Simulation summary

Within DFT-PBEsol, a single Ru adatom on Cu(100) with Ni in a quarter of its top layer (remark: the same calculation in r2SCAN+rVV10 missed its lab check on metal adatoms; the added element's arrangement is assumed) is found to have an E_ads (vs. isolated atom, negative = bound) of -4.901 eV.